wurtzite OZn, point defect Ir_Zn, total spin moment of 0 μB in the +3 charge state and 1 μB in the +2 charge state; HSE06 hybrid DFT (remark: such barriers missed their lab check, and real ones can be far lower); Marcus-theory energy barrier to electron capture, initial charge +3 0.10 eV; classical hole trapping barrier from configuration-coordinate potential energy curves, defect charge +2 before capture 0.04 eV; Marcus-theory energy barrier to hole capture, initial charge +2 0.04 eV